{"compound": "michenerite (PdBiTe)", "system": "relaxed using the r2SCAN functional", "method": "LAK + Boltzmann transport with a constant mean free path", "remark": "not checked against measurements; without dispersion, so weakly bound layers or chains may lie too far apart", "transverse orbital magnetoresistance Δρ/ρ (averaged over three axes, with field times mean free path at 100 T nm) [%]": 1.8, "transverse orbital magnetoresistance Δρ/ρ (averaged over three axes, with field times mean free path at 1000 T nm) [%]": 62, "longitudinal orbital magnetoresistance Δρ/ρ (averaged over three axes, with field times mean free path at 100 T nm) [%]": 1.0, "longitudinal orbital magnetoresistance Δρ/ρ (averaged over three axes, with field times mean free path at 1000 T nm) [%]": 32}
{"compound": "A15 Nb3Si", "space_group": "Pm-3n", "system": "r2SCAN structure", "method": "r2SCAN + Boltzmann transport with a constant mean free path", "remark": "not checked against measurements; the lattice has imaginary phonons at 295 K in one or more functionals", "transverse orbital magnetoresistance Δρ/ρ (averaged over three axes, with field times mean free path at 100 T nm) [%]": 2.6, "transverse orbital magnetoresistance Δρ/ρ (averaged over three axes, with field times mean free path at 1000 T nm) [%]": 51, "longitudinal orbital magnetoresistance Δρ/ρ (averaged over three axes, with field times mean free path at 100 T nm) [%]": 1.2, "longitudinal orbital magnetoresistance Δρ/ρ (averaged over three axes, with field times mean free path at 1000 T nm) [%]": 17}
{"compound": "B2 RhHf", "system": "relaxed using the r2SCAN functional", "method": "PBEsol + Boltzmann transport with a constant mean free path", "remark": "not checked against measurements; the lattice has imaginary phonons at 295 K in one or more functionals", "transverse orbital magnetoresistance Δρ/ρ (averaged over three axes, with field times mean free path at 100 T nm) [%]": 0.74, "transverse orbital magnetoresistance Δρ/ρ (averaged over three axes, with field times mean free path at 1000 T nm) [%]": 21, "longitudinal orbital magnetoresistance Δρ/ρ (averaged over three axes, with field times mean free path at 100 T nm) [%]": 0.41, "longitudinal orbital magnetoresistance Δρ/ρ (averaged over three axes, with field times mean free path at 1000 T nm) [%]": 10}
{"compound": "Al2RhLi", "space_group": "Fm-3m, no. 225", "system": "relaxed using the r2SCAN functional", "method": "r2SCAN + SOC + Boltzmann transport with a constant mean free path", "remark": "not checked against measurements", "transverse orbital magnetoresistance Δρ/ρ (averaged over three axes, with field times mean free path at 100 T nm) [%]": 0.32, "transverse orbital magnetoresistance Δρ/ρ (averaged over three axes, with field times mean free path at 1000 T nm) [%]": 14, "longitudinal orbital magnetoresistance Δρ/ρ (averaged over three axes, with field times mean free path at 100 T nm) [%]": 0.21, "longitudinal orbital magnetoresistance Δρ/ρ (averaged over three axes, with field times mean free path at 1000 T nm) [%]": 9.5}